DFT results

r2SCAN gives MgMn6P4 (space group P-6m2) a net magnetic moment μ of 0.00 μB/atom. r2SCAN gives SrLaSn6 (space group P4/mmm) a hyperbolic bandwidth of 0.00 eV and a ⟨ε2^inter⟩ (800–2500 nm) of 63. r2SCAN + SOC gives Ca2Ge(PO4)2·2H2O (space group P-1) a valence-band spin splitting of 0.00 meV, a valence-band spin-splitting coefficient α of 0.00 eV Å, a spin-splitting energy ΔE (CB) of 0.00 meV and a spin-splitting parameter α of the conduction band of 0.00 eV Å. r2SCAN predicts that La4PtZn3 (space group P4/mmm) has a B0 of 57 GPa. r2SCAN+rVV10 predicts that Ti3SbS8 (space group R-3m) has a principal EFG component Vzz at the Ti site of 1.05 ×10²¹ V/m², a quadrupole asymmetry parameter for titanium of 1, a size of the Ti NMR quadrupolar coupling CQ of 6.25 MHz, a highest-frequency Ti NQR line of 1.20 MHz, a principal EFG component Vzz at the Sb site of -3.74 ×10²¹ V/m² and a quadrupole asymmetry parameter for antimony of 0.01. r2SCAN+rVV10 gives Pb4SnSe5 (space group R-3m) a hole effective mass in the ab plane of 0.13 mₑ and a hole mass parallel to the c-axis of 0.12 mₑ. r2SCAN predicts that La2YScP4 (space group P2/m) (remark: metallic, and in good metals electrons carry most of the heat) has a B/G ratio of 1.57, a longitudinal sound velocity vL of 5.81 km s⁻¹, a transverse sound velocity of 3.41 km s⁻¹, a mean acoustic wave velocity of 3.78 km s⁻¹, a Debye temperature θD of 389 K and a κL,min of 0.84 W/(m·K). r2SCAN predicts that LaNi6Sn6 (space group Immm) has an imaginary dielectric function ε2 (interband only) at 3 eV of 15 and an imaginary dielectric function ε2 (interband only) at 5 eV of 12. r2SCAN predicts that LaFe2Al5 (space group Immm) has an enthalpy of formation of -0.29 eV per atom. r2SCAN+rVV10 gives Na2Pb3Br8 (space group C2/m) a B0 of 19 GPa. r2SCAN predicts that Pa2NiSi3 (space group Pmm2) has a mean Pa Bader volume of 20.8 Å^3, a mean Ni Bader volume of 15.6 Å^3 and a mean Si Bader volume of 17.1 Å^3. r2SCAN+rVV10 predicts that tetradymite (Bi14Te13S8) (space group R-3) has a second-order elastic constant C15 of 6.7 GPa. r2SCAN predicts that Cr2Rh3Ir3 (space group P-6m2) has a principal EFG component Vzz at the Rh site of 2.83 ×10²¹ V/m² and a quadrupole asymmetry parameter for rhodium of 0.88. r2SCAN predicts that CoNi3 (space group Cmmm) has a volume scaling exponent of the magnetic moment of 0.56 and a bulk modulus (K) of 218 GPa. r2SCAN predicts that Sc5Pd2Pt5 (space group C2/m) has an enthalpy of formation of -1.13 eV per atom. r2SCAN predicts that SrCrIrO6 (space group P312) has a mean Sr Bader volume of 17.6 Å^3, a mean Cr Bader volume of 6.7 Å^3, a mean Ir Bader volume of 11.0 Å^3 and a mean O Bader volume of 14.2 Å^3. r2SCAN gives Rb4Hf3S14 (space group C2/c) a r2SCAN band gap without spin-orbit coupling of 2.19 eV. r2SCAN gives Sr2Ir3PdSb4 (space group P-4m2) an optical reflectivity R at 450 nm of 37 %, an optical reflectivity R at 550 nm of 41 %, an optical reflectivity R at 633 nm of 51 % and an optical reflectivity R at 650 nm of 55 %. r2SCAN predicts that BaAg9In4 (space group I4/mcm) has an orbital-resolved DOS at EF for Ba 5d (eV⁻¹ per Ba atom) of 0.67, an orbital-resolved DOS at EF for Ag 4d (eV⁻¹ per Ag atom) of 0.062, an orbital-resolved DOS at EF for In 5s (eV⁻¹ per In atom) of 0.084 and an orbital-resolved DOS at EF for In 5p (eV⁻¹ per In atom) of 0.87. HSE06 gives C11H13NO (space group P2_1) a calculated smallest direct gap of 4.31 eV and a calculated Eg (with SOC) of 4.19 eV. r2SCAN gives Fe2Pt3Ag (space group P4/mmm) an unscreened Drude plasma energy of 6.54 eV, a minimum unscreened ħω_p over polarizations of 5.43 eV, a plasmonic quality factor −ε1/ε2 at 633 nm of 0.20, an absorptance averaged over the solar spectrum in the opaque limit of 34 %, a T_vis of a 10 nm film of 18 % and a hyperbolic bandwidth of 0.00 eV. r2SCAN gives Pt5Cu2Al (space group Pbam) a L* value of 84, a redness (a*) of 1, a CIELAB yellow-blue coordinate b* of 4 and a C* of 4. r2SCAN+rVV10 predicts that CsK2BS3 (space group Pmmn) has a 5p orbital population per Cs atom (occupied states) of 6.0, a mean energy of the filled cesium 5p states measured from the valence band edge of -8.37 eV, a 3p orbital population per K atom (occupied states) of 6.0, a mean energy of the filled potassium 3p states measured from the valence band edge of -13.48 eV, a 2p orbital population per B atom (occupied states) of 2.3 and a 3p orbital population per S atom (occupied states) of 4.9. r2SCAN+rVV10 gives MgTe (space group R-3m) (remark: elastically unstable) a calculated density of 3.45 g/cc. In the lab, MgTe (wurtzite, P63mc) shows a density of 3.85 g/cm³.